Calculated properties

Q: What does HSE06 give for Al1 Ga1 In2 S4 in P1?
A: The mean electron effective mass is 0.39 m_e.

Q: What does r2SCAN give for Li3 Na1 Se2 in P-4m2 (remark: doubtful)?
A: The mean electron effective mass is 0.42 m_e.

Q: What does PBEsol give for H4 La4 S2 Se1 Te1 in C2/m?
A: The mean electron effective mass is 0.36 m_e.

Task: estimate the WC result for Ca2 Mg1 Se3 in P-3m1.
Answer: mean electron effective mass 0.41 m_e